Computed values

Calculations on the aqueous cleavage of the Si-B bond of SiF3-BH3⁻ (a cluster model of boron-doped silicon) by F⁻ (3 further explicit waters, etchant at 1 mol/L, associative path) with LC-ωPBE-D3(BJ)/SMD//B3LYP-D4 (remark: this method missed its lab check; continuum solvation is poor at so high a charge) yield a Gibbs free energy change from the separated reactants to the product complex at 25 °C of -54.3 kJ/mol.
With r²SCAN-D4/SMD//B3LYP-D4, we obtain for the Si-N bond-breaking reaction in wet etching of silicon nitride by aqueous H3PO4 plus H3O⁺ (cluster model Si(NH2)(OH)2-NHSiH3) (extra explicit H2O: 3, etchant: 1 mol/L, preassociated, mechanism: associative) (remark: this method missed its lab check) a Gibbs free energy change from the separated reactants to the product complex at 25 °C of -69.9 kJ/mol.
With ωB97M-V/C-PCM//B3LYP-D4, we obtain for Ge-Ge bond cleavage in Ge(OH)3-GeH3 (a cluster model of germanium) by NH2O⁻ in aqueous solution (3 additional explicit H₂O, etchant at 1 mol L⁻¹, associative reaction path) (remark: this method missed its lab check) a Gibbs free energy change from the separated reactants to the product complex at 25 °C of -33.2 kJ/mol.
With LC-ωPBE-D3(BJ)/SMD//B3LYP-D4, we obtain for Si nitride Si-N bond cleavage by HF2⁻ (Si(NH2)2(OH)-NHSiH3 cluster, aqueous phase) (4 additional explicit H₂O, etchant at 1 mol L⁻¹, associative reaction path) (remark: this method missed its lab check) a Gibbs free energy change from the separated reactants to the product complex at 25 °C of -19.6 kJ/mol.
Calculations on aqueous-phase Ga–O bond scission by HF2⁻ in the gallium silicate model cluster [Ga(OH)3-OSi(OH)3]⁻ (extra explicit waters: 3, etchant: 1 M, path: new group binds to the metal first) with r²SCAN-D4/SMD//B3LYP-D4 (remark: this method missed its lab check; continuum solvation is poor at so high a charge; includes the metal's uptake of water; the metal may hold too few waters; forms with a further bridge, which can be much lower, were left out) yield a Gibbs free energy change from the separated reactants to the product complex at 25 °C of -14.8 kJ/mol.
Calculations on aqueous-phase water attack on the phosphosilicate glass (PSG) model cluster PO(OH)2-OSi(OH)3 with rupture of the P–O bond (associative pathway in pure water, 3 extra explicit H2O) with PBE0-D3(BJ)/SMD//B3LYP-D4 (remark: this method missed its lab check) yield a Gibbs free energy change from the separated reactants to the product complex at 25 °C of -21.3 kJ/mol.
With ωB97M-V/SMD//B3LYP-D4, we obtain for the aqueous cleavage of the Si-Si bond of SiH(OH)-SiH2 in the ring SiH(OH)(SiH2)5 (a cluster model of amorphous silicon) by OH⁻ (3 further explicit waters, etchant at 1 mol/L, associative path) (remark: this method missed its lab check) a Gibbs free energy change from the separated reactants to the product complex at 25 °C of -100.8 kJ/mol.
With LC-ωPBE-D3(BJ)/SMD//B3LYP-D4, we obtain for Si–Si bond scission by OH⁻ in water for the silicon model cluster Si(SiH3)2(OH)–SiH3 (no additional explicit waters, 1 M etchant, associative pathway) (remark: this method missed its lab check; with so few waters the separated reactants lie too high, so the etchant seems too reactive) a Gibbs free energy change from the separated reactants to the product complex at 25 °C of -110.3 kJ/mol.
Calculations on the cleavage of the Ga–N bond by aqueous HF2⁻ in the Ga(OH)F(H2O)-NHGa(OH)2(H2O) cluster model of GaN (extra explicit waters: 3, etchant: 1 M, path: new group binds to the metal first) with ωB97M-V/C-PCM//B3LYP-D4 (remark: this method missed its lab check; includes the metal's uptake of water; the metal may hold too few waters; forms with a further bridge, which can be much lower, were left out) yield a Gibbs free energy change from the separated reactants to the product complex at 25 °C of -54.2 kJ/mol.
Calculations on the cleavage of the Y–O bond by aqueous HF2⁻ in the YF2(H2O)-OY(OH)2(H2O) cluster model of Y2O3 (extra explicit waters: 3, etchant: 1 M, path: new group binds to the metal first) with r²SCAN-D4/SMD//B3LYP-D4 (remark: this method missed its lab check; includes the metal's uptake of water; the metal may hold too few waters; forms with a further bridge, which can be much lower, were left out) yield a Gibbs free energy change from the separated reactants to the product complex at 25 °C of -115.4 kJ/mol.
Calculations on the aqueous cleavage of the Si-N bond of SiCl(OH)2-NHSiH3 (a cluster model of nitride with leftover Cl) by H2F3⁻ (3 additional explicit H₂O, etchant at 1 mol L⁻¹, associative reaction path) with ωB97M-V/C-PCM//B3LYP-D4 (remark: this method missed its lab check) yield a Gibbs free energy change from the separated reactants to the product complex at 25 °C of -29.3 kJ/mol.
With ωB97M-V/SMD//B3LYP-D4, we obtain for the aqueous cleavage of the Ti-O bond of Ti(OH)3-OTi(OH)3 (a cluster model of TiO2) by H3PO4 (no further explicit waters, etchant at 1 mol/L, a path on which the metal first binds the new group) (remark: this method missed its lab check; includes the metal's uptake of water; the metal may hold too few waters; forms with a further bridge, which can be much lower, were left out) a Gibbs free energy change from the separated reactants to the product complex at 25 °C of -3.7 kJ/mol.
Calculations on the aqueous cleavage of the Ti-O bond of Ti(OH)F2-OTi(OH)3 (a cluster model of TiO2) by HF with H3O⁺ (3 further explicit waters, etchant at 1 mol/L, its parts already together, a path on which the metal first binds the new group) with r²SCAN-D4/SMD//B3LYP-D4 (remark: this method missed its lab check; includes the metal's uptake of water; the metal may hold too few waters; forms with a further bridge, which can be much lower, were left out) yield a Gibbs free energy change from the separated reactants to the product complex at 25 °C of -53.7 kJ/mol.
With LC-ωPBE-D3(BJ)/SMD//B3LYP-D4, we obtain for the cleavage of the Si–Ge bond by aqueous OH⁻ in the SiH2(GeH3)-GeH3 cluster model of SiGe (associative path, 1 extra explicit water, 1 M etchant) (remark: this method missed its lab check; with so few waters the separated reactants lie too high, so the etchant seems too reactive) a Gibbs free energy change from the separated reactants to the product complex at 25 °C of -59.8 kJ/mol.
With LC-ωPBE-D3(BJ)/SMD//B3LYP-D4, we obtain for Hf-N cleavage by aqueous HF2⁻ etchant on surface-oxidized Hf nitride (surface cluster model Hf(OH)3-NH2) (extra explicit waters: 3, etchant: 1 M, path: new group binds to the metal first) (remark: this method missed its lab check; includes the metal's uptake of water; the metal may hold too few waters) a Gibbs free energy change from the separated reactants to the product complex at 25 °C of -172.6 kJ/mol.
Calculations on Si–Si bond scission by OH⁻ in water for the silicon model cluster SiH2(SiH3)–SiH3 (2 additional explicit H₂O, etchant at 1 mol L⁻¹, associative reaction path) with ωB97M-V/SMD//B3LYP-D4 (remark: this method missed its lab check) yield a Gibbs free energy change from the separated reactants to the product complex at 25 °C of -77.3 kJ/mol.
Calculations on the reaction of NH2O⁻(aq) with the low-k SiOCH model cluster Si(OH)2F-CH3 that cleaves the Si–C bond (3 additional explicit H₂O, etchant at 1 mol L⁻¹, associative reaction path) with PBE0-D3(BJ)/SMD//B3LYP-D4 (remark: this method missed its lab check) yield a Gibbs free energy change from the separated reactants to the product complex at 25 °C of -96.7 kJ/mol.
With LC-ωPBE-D3(BJ)/SMD//B3LYP-D4, we obtain for the aqueous cleavage of the Si-Si bond of SiH(NH2)2-SiH3 (a cluster model of silicon-rich nitride) by F⁻ (3 additional explicit H₂O, etchant at 1 mol L⁻¹, associative reaction path) (remark: this method missed its lab check) a Gibbs free energy change from the separated reactants to the product complex at 25 °C of -64.7 kJ/mol.
Calculations on Si-O bond breaking by the HF/H3O⁺ pair in the water-solvated Si(CH3)F2-OSiH3 cluster model of a low-dielectric-constant organosilicate (extra explicit H2O: 3, etchant: 1 mol/L, preassociated, mechanism: associative) with ωB97M-V/SMD//B3LYP-D4 (remark: this method missed its lab check) yield a Gibbs free energy change from the separated reactants to the product complex at 25 °C of 25.2 kJ/mol.
Calculations on the aqueous cleavage of the Si-N bond of SiCl(OH)2-NHSiH3 (a cluster model of nitride with leftover Cl) by OH⁻ with N(CH3)4⁺ (extra explicit H2O: 3, etchant: 1 mol/L, preassociated, mechanism: associative) with PBE0-D3(BJ)/SMD//B3LYP-D4 (remark: this method missed its lab check) yield a Gibbs free energy change from the separated reactants to the product complex at 25 °C of -60.2 kJ/mol.
Calculations on H3PO4-mediated hydrolytic B-O cleavage of B(OH)2-OSi(OH)3 (a cluster representing borosilicate glass) in water (3 additional explicit H₂O, etchant at 1 mol L⁻¹, associative reaction path) with ωB97M-V/SMD//B3LYP-D4 (remark: this method missed its lab check) yield a Gibbs free energy change from the separated reactants to the product complex at 25 °C of 21.1 kJ/mol.
Calculations on the aqueous cleavage of the Sc-O bond of ScF2(H2O)-OSc(OH)2(H2O) (a cluster model of Sc2O3) by F⁻ (3 further explicit waters, etchant at 1 mol/L, a path on which the metal first binds the new group) with r²SCAN-D4/SMD//B3LYP-D4 (remark: this method missed its lab check; includes the metal's uptake of water; the metal may hold too few waters; forms with a further bridge, which can be much lower, were left out) yield a Gibbs free energy change from the separated reactants to the product complex at 25 °C of -76.7 kJ/mol.
Calculations on the cleavage of the V–O bond by aqueous OH⁻ in the VO(OH)2-OVO(OH)2 cluster model of V2O5 (3 more waters included explicitly, 1 mol dm⁻³ etchant, proceeds by hydrolysis) with PBE0-D3(BJ)/SMD//B3LYP-D4 (remark: this method missed its lab check; includes the metal's uptake of water; the metal may hold too few waters; forms with a further bridge, which can be much lower, were left out) yield a Gibbs free energy change from the separated reactants to the product complex at 25 °C of -50.1 kJ/mol.
Calculations on the reaction of Si(NH2)2(OH)-NH2 (Si3N4 cluster model) with two HF in water to break the Si–N bond (extra explicit H2O: 3, etchant: 1 mol/L, preassociated, mechanism: associative) with DLPNO-CCSD(T)/CBS//B3LYP-D4 plus ωB97M-V/SMD solvation (remark: this method missed its lab check) yield a Gibbs free energy change from the separated reactants to the product complex at 25 °C of -122.3 kJ/mol.
With LC-ωPBE-D3(BJ)/SMD//B3LYP-D4, we obtain for H3PO4/H3O⁺ etching of the Si–O bond of Si(OH)2–O in the cyclic cluster Si(OH)2O(SiH2O)2 modelling strained SiO2, in aqueous solution (extra explicit H2O: 3, etchant: 1 mol/L, preassociated, mechanism: associative) (remark: this method missed its lab check) a Gibbs free energy change from the separated reactants to the product complex at 25 °C of 12.0 kJ/mol.
With r²SCAN-D4/SMD//B3LYP-D4, we obtain for the aqueous cleavage of the Si-Ge bond of Si(OH)2-Ge on an edge of a ten-atom cage cut from silicon and capped with H, as on a (100) face, with Si elsewhere (a cluster model of SiGe) by HF2⁻ (3 further explicit waters, etchant at 1 mol/L, associative path) (remark: this method missed its lab check) a Gibbs free energy change from the separated reactants to the product complex at 25 °C of -73.7 kJ/mol.
Calculations on the cleavage of the Si–Ge bond by aqueous OH⁻ in the Si(OH)2F-GeH3 cluster model of SiGe (3 additional explicit H₂O, etchant at 1 mol L⁻¹, associative reaction path) with r²SCAN-D4/SMD//B3LYP-D4 (remark: this method missed its lab check) yield a Gibbs free energy change from the separated reactants to the product complex at 25 °C of -116.0 kJ/mol.
With PBE0-D3(BJ)/SMD//B3LYP-D4, we obtain for hydrolysis of the Si–N bond in the silicon nitride cluster model SiF3-N(SiH3)2 by water in aqueous solution (no additional explicit waters, 1 M etchant, associative pathway) (remark: this method missed its lab check) a Gibbs free energy change from the separated reactants to the product complex at 25 °C of -14.6 kJ/mol.
With DLPNO-CCSD(T)/CBS//B3LYP-D4 plus ωB97M-V/SMD solvation, we obtain for the reaction of the F⁻ anion with the silicon nitride model compound Si(NH2)3-NH2 to break the Si–N bond under aqueous conditions (2 additional explicit H₂O, etchant at 1 mol L⁻¹, associative reaction path) (remark: this method missed its lab check) a Gibbs free energy change from the separated reactants to the product complex at 25 °C of -6.3 kJ/mol.
Calculations on H3O⁺-assisted cleavage of the Si–O bond by H3PO4 in water for the SiF3-OSi(OH)3 cluster model of SiO2 (extra explicit H2O: 3, etchant: 1 mol/L, preassociated, mechanism: associative) with ωB97M-V/SMD//B3LYP-D4 (remark: this method missed its lab check) yield a Gibbs free energy change from the separated reactants to the product complex at 25 °C of 32.3 kJ/mol.
Calculations on the aqueous cleavage of the Si-B bond of SiF3-BH3⁻ (a cluster model of boron-doped silicon) by water (3 further explicit waters, in pure water, associative path) with ωB97M-V/C-PCM//B3LYP-D4 (remark: this method missed its lab check) yield a Gibbs free energy change from the separated reactants to the product complex at 25 °C of -27.0 kJ/mol.
With r²SCAN-D4/SMD//B3LYP-D4, we obtain for the aqueous cleavage of the Sc-O bond of Sc(OH)2(H2O)-OSi(OH)3 (a cluster model of a silicate of Sc) by H3PO4 (3 further explicit waters, etchant at 1 mol/L, a path on which the metal first binds the new group) (remark: this method missed its lab check; includes the metal's uptake of water; the metal may hold too few waters; forms with a further bridge, which can be much lower, were left out) a Gibbs free energy change from the separated reactants to the product complex at 25 °C of -91.6 kJ/mol.